Computed values

SiO<sub>2</sub> (100) [I-42d] covered by Sm (0001); r2SCAN+rVV10 (remark: this method failed a lab check: work of separation); work of separation: 2.02 J/m²
AlGaAs<sub>2</sub> (001) [zincblende (100)] covered by MnPt (001); r2SCAN+rVV10 (remark: this method failed a lab check: work of separation); work of separation: 2.12 J/m²